Simulation summary

Lithium substituting for germanium (Li_Ge) in rutile GeO2 (P42/mnm) (1 in 8) was studied in r²SCAN+rVV10, where its net spin magnetic moment per cell equals 2.994 Bohr magnetons and its largest atomic spin magnetic moment equals 0.367 Bohr magnetons. Within HSE06, arsenic substituting for germanium (As_Ge) in Sc10Ge3Te3 (P31m) (1 in 9) is found to have a substitutional energy of -0.65 eV. A two-dimensional (2D) nanosheet of Mg3H4Si2O9 (P31m) (2 layers) was studied in r²SCAN+D3(BJ) (remark: doubtful), where its electron affinity equals 0.49 eV. Within r²SCAN+D3(BJ), iodine substituting for selenium (I_Se) (site 2 of 3) in Hg6SSe5 (C2) (1 in 15) is found to have an a-axis lattice constant of 7.437 Å, a b of 4.333 Å, a c of 19.72 Å, an average of the 2 shortest interatomic distances from the doping site of 2.908 Å and a change in cell volume per atom of 1.440 %.